{"formula": "MnCo5Ga2", "sg": "P4/mmm", "xc": "r²SCAN", "magnetic moment per atom [μB/atom]": 1.3}
{"formula": "Ba3FeO5", "sg": "Pnma", "xc": "r²SCAN+U", "magnetic moment per atom [μB/atom]": 0.0}
{"formula": "hexagonal Al₄SiC₄", "xc": "r²SCAN", "shear modulus μ [GPa]": 136, "Young's modulus [GPa]": 325}
{"formula": "LaRhPdGe₂", "sg": "#129", "xc": "r²SCAN", "formation energy from the elements [eV/atom]": -0.9}
{"formula": "CaAg₂Te₂(10-12) slab", "sg": "#164", "xc": "r²SCAN", "surface energy [J m⁻²]": 0.3}
{"formula": "LiLa₂SbO₆", "sg": "#14", "xc": "r²SCAN", "density ρ [g cm⁻³]": 6.48, "decomposition energy (negative if stable) [meV/atom]": -11, "E_coh [eV/atom]": 5.77}
{"formula": "Sc₂SnSb", "sg": "#63", "xc": "optB86b-vdW", "density ρ [g cm⁻³]": 5.66, "decomposition energy (negative if stable) [meV/atom]": 30, "total density of states (TDOS) at E_F [per eV per atom]": 0.41}
{"formula": "CaBeSbH", "sg": "P3m1", "xc": "r²SCAN", "density ρ [g cm⁻³]": 4.12, "decomposition energy (negative if stable) [meV/atom]": -89, "E_coh [eV/atom]": 3.37}